First-principles data

## Ni at the (10-12)[1-210] symmetric tilt grain boundary in hcp Ru, one solute atom per 0.69 nm²
DFT (PBEsol) results
remark: the same calculation in r2SCAN missed its lab check
segregation energy from a substitutional site in bulk Ru (negative if bound) (most stable site): -0.58 eV